r2SCAN ΔSCF run on diamond-cubic Ge (Fd-3m), B on Ge's site next to Sn on Ge's site, at the measured lattice, charge -1, atom: B with 3 Ge at 2.12 Å and 1 Sn at 2.30 Å, part of the defect (remark: such values missed their lab check, which had only other elements; one k-point can split like atoms by about 0.3 eV) finished: B 1s XPS chemical shift vs. B on the Ge site (q = -1) = -0.18 eV, initial-state contribution to the B 1s core-level shift relative to substitutional B on the Ge site in charge state -1 = -0.15 eV, core-hole screening contribution to the B 1s binding-energy shift with respect to substitutional B_Ge with charge -1 = -0.03 eV
HSE06 ΔSCF on r2SCAN+rVV10 geometries run on (0001)-oriented α-Al2O3 with its surface hydroxylated to 15.3 bridging OH per nm², B atom (in B2H5; bonded to 4 H and B) of the adsorbed product of the step O-H* + B2H6 → O-B2H5* + H2, coverage 0.73 per nm² (remark: not checked against measurements; the product may have lower forms) finished: B 1s binding energy shift relative to B bonded to 4 H and B in gas-phase B2H6 = -2.79 eV
PBEsol ΔSCF on r2SCAN+rVV10 geometries run on Mo(110) slab with a p(2×1) array of O adatoms in threefold-coordinated hollows (½ monolayer), B atom (bonded to 3 F, and to O of the surface) of intact adsorbed BF3, coverage 0.89 per nm² (remark: not checked against measurements) finished: boron 1s core-electron binding energy shift (ΔCEBE) from B bonded to 3 F in gaseous BF3, after addition of the work function of the surface without adsorbate = -4.01 eV
PBEsol ΔSCF on r2SCAN geometries run on alpha-quartz SiO2 (P3221), B on Si's site next to C on O's site, charge +1, atom: B with 2 O at 1.33 to 1.34 Å and 1 C at 1.59 Å, part of the defect (remark: such values missed their lab check, which had only other elements) finished: B 1s XPS chemical shift vs. B on the Si site (q = -1) = 1.70 eV
r2SCAN ΔSCF on r2SCAN+rVV10 geometries run on bare (110) face of NiAl, B atom (bonded to 3 H, and to 2 Ni and Al of the surface) of intact adsorbed BH3, coverage 1.08 per nm² (remark: not checked against measurements) finished: boron 1s core-electron binding energy shift (ΔCEBE) from B bonded to 3 H in gaseous BH3, after addition of the work function of the surface without adsorbate = -4.99 eV, initial-state component of the B 1s XPS chemical shift with respect to B coordinated by 3 H in gaseous BH3, after addition of the adsorbate-free substrate's work function = -0.06 eV, B 1s binding-energy shift due to final-state effects, relative to boron bonded to 3 hydrogen atoms in gaseous BH3, after adding the work function of the surface without adsorbates = -4.93 eV
RPBE ΔSCF on r2SCAN+rVV10 geometries run on bare (110) face of RuAl, B atom (bonded to 3 H, and to 2 Ru and Al of the surface) of intact adsorbed BH3, coverage 1.00 per nm² (remark: not checked against measurements; partly dissociated, with a bond stretched by over 18%) finished: boron 1s core-electron binding energy shift (ΔCEBE) from B bonded to 3 H in gaseous BH3, after addition of the work function of the surface without adsorbate = -4.45 eV
PBEsol ΔSCF on r2SCAN geometries run on β-Si3N4 (P63/m), B on Si's site next to interstitial O, charge -1, atom: B with 4 N at 1.57 to 1.65 Å, part of the defect (remark: such values missed their lab check, which had only other elements) finished: B 1s XPS chemical shift vs. B on the Si site (q = -1) = 0.01 eV
r2SCAN ΔSCF run on 4H-SiC (P63mc), C vacancy neighboring B substituting for C, 4H polytype, charge -1, on the C site with 4 Si at 1.89 Å, atom: B with 4 Si at 1.92 to 1.99 Å, part of the defect (remark: such values missed their lab check, which had only other elements) finished: B 1s XPS chemical shift vs. B on the Si site (q = -1) = -3.43 eV, initial-state contribution to the B 1s core-level shift relative to substitutional B on the Si site in charge state -1 = -3.07 eV, core-hole screening contribution to the B 1s binding-energy shift with respect to substitutional B_Si with charge -1 = -0.36 eV
HSE06 ΔSCF on r2SCAN+rVV10 geometries run on OH/H-terminated Si(100)-(2×1) (one of each per dimer, all OH on the same side of the dimer row), B atom (bonded to 3 Cl, and to O of the surface) of intact adsorbed BCl3, coverage 0.85 per nm² (remark: not checked against measurements; at best metastable, as a reacted form is lower) finished: B 1s binding energy shift relative to B bonded to 3 Cl in gas-phase BCl3 = -2.43 eV
r2SCAN ΔSCF run on wurtzite AlN (P63mc), B on Al's site next to O on N's site, charge +1, atom: B with 3 N at 1.53 Å, part of the defect (remark: such values missed their lab check, which had only other elements) finished: B 1s XPS chemical shift vs. B on the Al site (q = 0) = 0.71 eV, initial-state contribution to the B 1s core-level shift relative to substitutional B on the Al site in charge state 0 = 0.49 eV, core-hole screening contribution to the B 1s binding-energy shift with respect to substitutional B_Al with charge 0 = 0.22 eV
HSE06 ΔSCF on r2SCAN+rVV10 geometries run on hydroxylated (-111) face of monoclinic-phase HfO2 bearing 2.3 terminal and 2.3 bridging OH groups per square nanometer, B atom (bonded to 3 F, and to O of the surface) of intact adsorbed BF3, coverage 0.76 per nm² (remark: not checked against measurements) finished: B 1s binding energy shift relative to B bonded to 3 F in gas-phase BF3 = -3.42 eV
r2SCAN ΔSCF run on h-BN (P63/mmc), N-on-B antisite, at the measured lattice, charge 0, atom: B with 3 N at 1.44 to 1.45 Å, 2.5 Å from the defect (remark: such values missed their lab check, which had only other elements) finished: B 1s core-electron binding energy shift (ΔCEBE) relative to the pristine lattice = 0.10 eV, B 1s BE shift due to initial-state effects, relative to the perfect lattice = 0.20 eV, screening contribution to the B 1s binding-energy shift with respect to the pristine crystal = -0.10 eV